tetragonal Ni₂CuSn [I4/mmm], (001) in-plane biaxial strain of -2% | HSE06 (remark: doubtful: it relaxed to a cell whose proportions differ from the given one's by over 8%) | lowest zone-centre optic mode frequency (negative when imaginary): 150.0 cm-1
cubic YHfPtPd [F4̄3m] | HSE06 | lowest zone-centre optic mode frequency (negative when imaginary): 16.87 cm-1
rhombohedral B₄N₂PAs [R3m] | r2SCAN | lowest zone-centre optic mode frequency (negative when imaginary): 161.4 cm-1
tetragonal TaIrRhZn [I4̄m2], +1.5% strain along the [001] axis, no transverse cell relaxation | PBEsol | lowest zone-centre optic mode frequency (negative when imaginary): 125.7 cm-1
tetragonal In₄NP₂Sb [P4̄m2] | HSE03 | lowest zone-centre optic mode frequency (negative when imaginary): 40.00 cm-1
orthorhombic Ti₃NbNi₂ [Fmm2] | HSE06 | lowest zone-centre optic mode frequency (negative when imaginary): 137.5 cm-1
tetragonal Ag₂CdGeS₄ [I4̄], +2.25% biaxial strain in (001), no Poisson relaxation | r2SCAN | lowest zone-centre optic mode frequency (negative when imaginary): 31.77 cm-1
tetragonal AuGaSe₂ [P4₂/m], +2% biaxial strain in (110), no Poisson relaxation | r2SCAN | lowest zone-centre optic mode frequency (negative when imaginary): 43.46 cm-1
TlMnF6 [R-3] | PET-OMat-S (machine-learned potential) | lowest zone-centre optic mode frequency (negative when imaginary): -631.4 cm-1
trigonal Pd₂In₃ [P3̄m1], uniaxial strain ε = -2.4% along [0001] | r2SCAN | lowest zone-centre optic mode frequency (negative when imaginary): 89.39 cm-1
rhombohedral YCuZn₄ [R3m] | SG4 | lowest zone-centre optic mode frequency (negative when imaginary): 79.05 cm-1
rhombohedral Ge₃N₂ [R3̄m] | HSE06 | lowest zone-centre optic mode frequency (negative when imaginary): -154.1 cm-1
rhombohedral Cd₄HgSTe₄ [R3m] | PET-OMAD-S (machine-learned potential) | lowest zone-centre optic mode frequency (negative when imaginary): 17.58 cm-1
tetragonal ZnY₂ScC [P4/mmm] | HSE06 | lowest zone-centre optic mode frequency (negative when imaginary): 85.25 cm-1
cubic Cu₇Si [Fm3̄m], +1% strain along the [110] axis, no transverse cell relaxation | HSE06 | lowest zone-centre optic mode frequency (negative when imaginary): 77.04 cm-1
In5As4Sb [I-4m2], +2.4% uniaxial strain along [001] | GFN1-xTB (tight binding) | lowest zone-centre optic mode frequency (negative when imaginary): -25.87 cm-1